Simulation summary

We ran r2SCAN+rVV10 on the reaction Te (adatom) + P (top layer) → Te (top layer) + P (adatom) (incorporation of an adatom) on clean (110) GaP (1.25 nm² cell) (remark: charges from the smooth valence density) and found that its Bader charge of the Te atom (as an adatom) is -0.18 e and its Bader charge of the Te atom (in the top layer) is -0.49 e.